Calculated properties

| compound | space group | case | theory | remark | result |
|---|---|---|---|---|---|
| subsurface P_i in Cu(100) | - | P coverage of 1.7 atoms/nm², most favorable site 2.15 to 4.3 Å beneath the surface | BEEF-vdW on rescaled rev-vdW-DF2 geometries | the same calculation in rev-vdW-DF2 missed its lab check on pure metals | absorption energy (P taken from gaseous PH3 minus 3/2 H2, negative if exothermic) 1.79 eV; energy relative to P on the surface 2.67 eV |
| first transition state in the aqueous cleavage of the Ge-Ge bond of Ge(GeH3)(OH)2-GeH3 (a cluster model of germanium) by OH⁻ | - | 2 further explicit waters, etchant at 1 mol/L, associative path; at this point: Ge-O forms | ωB97M-V/SMD//B3LYP-D4 | - | Ge-Ge Wiberg bond order (bond to the leaving group) 0.92; intrinsic atomic orbital charge on the central Ge 0.94 e; intrinsic atomic orbital charge on the leaving Ge 0.23 e; Ge-O Wiberg bond order (forming bond) 0.11 |
| Co(CO)3(NO)* → Co(CO)3* + NO* on Si-terminated CoSi2(111) with 2.7 N(CH3)2 nm⁻² preadsorbed | - | lateral cell area: 1.12 nm² | rev-vdW-DF2 | this method missed its lab check on clean surfaces' barriers; the clean surface's value is doubtful; DFT didn't follow the whole path | energy of the transition state less that on the clean surface, both relative to the gas -0.38 eV |
| W | #223 | interstitial Be (Be_i) diffusion | optB86b-vdW on r2SCAN geometries | the same calculation in r2SCAN missed its lab check | energy of the highest saddle above the substitutional guest 2.83 eV |
| bare monoclinic HfO2(-111) | - | Cl atom (bonded to Cl) of intact adsorbed Cl2, coverage 0.76 per nm² | r2SCAN ΔSCF on r2SCAN+rVV10 geometries | not checked against measurements; at best metastable, as a reacted form is lower; less sure, as electrons probably drifted into a level that the hole pulls down | core-level Cl 2p3/2 binding-energy shift (relative to Cl bonded to Cl in gaseous Cl2) -2.73 eV; final-state (screening) part of the Cl 2p3/2 shift (relative to Cl bonded to Cl in gaseous Cl2) -2.77 eV |
| gaseous SiH(OMe)2 | - | name: hydridodimethoxosilicon | G0W0@ωB97X-D3(BJ)//ωB97X-D3(BJ) | not checked against measurements | binding energy of occupied level 1 (counted from the highest, with levels of like energy grouped) 8.0 eV; binding energy of occupied level 2 (counted from the highest, with levels of like energy grouped) 11.0 eV; binding energy of occupied level 3 (counted from the highest, with levels of like energy grouped) 11.3 eV; binding energy of occupied level 4 (counted from the highest, with levels of like energy grouped) 11.7 eV; binding energy of occupied level 5 (counted from the highest, with levels of like energy grouped) 12.0 eV; binding energy of occupied level 6 (counted from the highest, with levels of like energy grouped) 12.1 eV |
| hydroxylated monoclinic ZrO2(-111) with 4.5 bridging OH/nm² | - | reaction O-H* + TaCl5 → O-TaCl4* + HCl (first ligand exchange), lateral cell area of 1.33 nm² | r2SCAN+rVV10 | a more strongly bound state lies off this path; the saddle covers only part of the step | zero-point correction to the activation barrier (from the adsorbed state) -0.05 eV |
| I transfer to the surface (SiH2I2* → SiH2I* + I*) on the Si-terminated Mo3Si(110) slab with a preadsorbed O layer of 17.0 atoms nm⁻² | - | lateral cell area: 1.35 nm² | harmonic transition-state theory on RPBE//rev-vdW-DF2 | the surface itself rearranges; the layer rearranges into a lower form than its reference; it may split as it lands; the layer has a lower arrangement that the search missed; counts from the reactant's rearranged layer; the top may be too high, as its layer is in a higher form than the reactant's; the search may have missed a lower arrangement of the layer; may include a further rebuilding of the surface; only an estimate, as no saddle converged | log10 of the forward rate constant in s⁻¹ (200 °C) -4.6; log10 of the forward rate constant in s⁻¹ (300 °C) -1.5; log10 of the forward rate constant in s⁻¹ (400 °C) 0.6 |
| gallium nitride (GaN) | #186 | (10-10) cleavage with Li occupying interstitial sites on the fracture plane, wurtzite phase, Li areal density 1.51 nm⁻², i.e. 1 per 4 in-plane primitive cells, no net charge, cleavage between atomic layers separated by 1.84 Å, mixed Ga/N termination on each side | r2SCAN+rVV10 on r2SCAN geometries | not checked against measurements | change in the rigid work of separation per Li atom (from the pure crystal's) -2.48 eV; peak traction (in rigid separation, estimated at r2SCAN's peak opening) 34.7 GPa; relative change in the peak traction (from the pure crystal's, estimated at r2SCAN's peak opening) -9.9 % |
| bilayer of GaSe-type GaInS2 (S-In-Ga-S from the bottom) on GaSe in AbbA BaaB stacking | - | stacking written from the bottom layer up, anion sites capitalized, lattice mismatch fully accommodated by strain | optB86b-vdW | not checked against measurements | valence band maximum relative to the vacuum above -5.627 eV; conduction band minimum relative to the vacuum above -4.506 eV |
| hafnon (HfSiO4) | - | vacancy on the Si sublattice next to Ti replacing Hf (V_Si–Ti_Hf), charge -3, spin 1/2, about Cs symmetry, nucleus: Si with 4 O at 1.62 to 1.63 Å, 3.72 Å from the atom with the most spin | r2SCAN on HSE06 geometries | - | net spin on the atom (in its Voronoi cell) 0.011 electrons |
| α-Al2O3 | - | W replacing Al (W_Al), total magnetic moment 0 μB for q = -3 and 1 μB for q = -4 | HISS | one charge is never the lowest (negative U); an unsure charge correction; a lower state was found; such values missed their lab check | vertical photoionization energy (electron release from charge -4) 3.23 eV; vertical emission energy if radiative (hole capture at charge -4) 6.22 eV |
| β-Si3N4(0001) with NH2 and NH coverages of 6.0 and 6.0 nm⁻² | - | etch step (*N)2SiF2 + PF3(g) → (*N)SiF3 + *N(PF2) (PF3 breaking the Si-N back bond; once the site has reacted with 1 HF; the site also has a dative bond to *NH2), 1.50 nm² slab model | transition-state theory on HSE06-D3(BJ)//r2SCAN+rVV10 with a ωB97M-V cluster correction | r2SCAN+rVV10 missed its lab check on barriers; other bonds change too | log10 of the rate of crossing the barrier in s⁻¹ (from the gas at 1 Torr, per free site, 25 °C) -32.7; log10 of the rate of crossing the barrier in s⁻¹ (from the gas at 1 Torr, per free site, 250 °C) -18.4; log10 of the rate of crossing the barrier in s⁻¹ (from the gas at 1 Torr, per free site, 600 °C) -10.6; log10 of the rate constant of crossing the barrier in s⁻¹ (from the adsorbed state, 25 °C) -28.6; log10 of the rate constant of crossing the barrier in s⁻¹ (from the adsorbed state, 250 °C) -11.6; log10 of the rate constant of crossing the barrier in s⁻¹ (from the adsorbed state, 600 °C) -2.5 |
| In DB (neighbors: 2 As, 1 O) near the Al2O3/InAs(001) interface (In-terminated InAs) | - | 0.7 Å into the InAs from interface 2, the lower cation-terminated (001) face of InAs against Al2O3, total charge 0, reaction: In• + NH3 → In-NH2 + H | r2SCAN meta-GGA | one path at one site in one model; the released atom ends up bonded, not free; a carrier stays in the bands, so the reacting atoms have another charge; not checked against measurements | reaction energy (final less initial state) 1.16 eV |
| polar orthorhombic (Pca21) ZrO2 with Ge on 6.25% of the cation sites and Sn on 6.25% of the cation sites | - | zero external stress, single Zr28Ge2Sn2O64 SQS cell, concerted ferroelectric switching by O migration across the cation layers via Pbcm | r2SCAN+rVV10 | - | mean travel of the anions relative to the cations 0.853 Å; effective charge of an anion over its travel -2.03 e |
| c-BN | - | Mn replacing B (Mn_B), total magnetic moment 4 μB for q = 0 and 5 μB for q = -1 | HSE06 hybrid DFT | - | transition level above valence band (0/-1) 2.87 eV; transition level below conduction band (0/-1) 2.92 eV |
| diamond cubic Si | Fd-3m | Ga on Si's site next to Pt on Si's site, in its lowest form at each charge | HSE06 hybrid DFT | - | lowest principal value of the elastic dipole (positive if it expands the crystal) (charge +1, Fermi level at the valence band top) 0.3 eV; middle principal value of the elastic dipole (positive if it expands the crystal) (charge +1, Fermi level at the valence band top) 1.8 eV; highest principal value of the elastic dipole (positive if it expands the crystal) (charge +1, Fermi level at the valence band top) 1.8 eV |
| amorphous In-Ga-Zn oxide (In:Ga:Zn = 1:2:1) | - | O atom (bonded to 2 Ga and 1 Zn at 1.83 to 1.98 Å), defect-free, quenched sample 8 | r2SCAN with semicore states | such values missed their lab check; a learned potential made the glass; the sign means little, as η is near 1 | quadrupole coupling C_Q of ¹⁷O -5.44 MHz |
| O vacancy near the interface of ZrO2 on SiO2 on Si(001) | - | 0.4 Å on the a-SiO2 side of interface 3, the second one between SiO2 and ZrO2, at a site bonded to 1 Si + 2 Zr | r2SCAN meta-GGA | one site in one model; not converged with the cell's size; the same calculation in HSE06 missed its lab check | effective correlation energy U (charge +1) -1.62 eV |
| the gas-phase dissociation Co(CO)(NO)(NMe3) → Co(NO)(NMe3) + CO | - | - | ωB97M-V//ωB97X-D3(BJ) | not checked against measurements; spin-contaminated | bond dissociation energy at 0 K 1.15 eV |
| MoI4* + H* → MoI3* + HI* step on the (110) facet of tetragonal-phase MoSi2 with Mo/Si termination | - | - | harmonic transition-state theory on optB88-vdW//rev-vdW-DF2 | the same calculation in rev-vdW-DF2 missed its lab check on barriers; no saddle, and the path may rise further | log10 of the forward rate constant in s⁻¹ (200 °C, per site at unit coverages) -2.6; log10 of the forward rate constant in s⁻¹ (300 °C, per site at unit coverages) 0.2; log10 of the forward rate constant in s⁻¹ (400 °C, per site at unit coverages) 2.1; log10 of the backward rate constant in s⁻¹ (300 °C, per site at unit coverages) 12.8 |
| amorphous In-Zn oxide (In:Zn = 2:1) | - | H atom (neighbours Zn at 1.66 Å (which has 3 O), In at 1.85 Å (5 O); nearest O at 2.36 and 2.42 Å) at an O vacancy with one H 4.4 Å away (charge -1; as H on metal; the missing O was bonded to 2 In and 2 Zn; the metals nearest to the vacant site are In at 1.8 Å, In at 2.0 Å, Zn at 2.2 Å, Zn at 3.2 Å and In at 3.5 Å) | HSE06 on r2SCAN geometries | such values missed their lab check, which had only other elements; a learned potential made the glass; the structure isn't a minimum in HSE06; it may ionize in a larger cell; metals trap two of the electrons, and in HSE06 such forms are almost never as stable as charge +1 | quadrupole coupling C_Q of ²H 0.053 MHz; field-gradient asymmetry η 0.88 |
| 4H-SiC | - | Be replacing C (Be_C), 4H polytype, charge +2, on the C site with 4 Si at 1.89 Å, atom: Be with 3 C at 1.83 to 1.84 Å and 6 Si at 2.20 to 2.44 Å, part of the defect | r2SCAN ΔSCF | such values missed their lab check, which had only other elements | core-level Be 1s binding-energy shift (relative to Be on Si's site at charge -2) 3.64 eV |
| Pca2₁ Hf0.25Zr0.75O2 with 12.5% Y on cation sites, compensated by vacancies on 3.12% of O sites | - | no applied stress, one SQS realization with cell contents Zr21Hf7Y4O62 | r2SCAN+rVV10 | a more distorted form of the stress-free polar phase is lower | mean polar displacement of the anions from their fluorite sites 0.233 Å |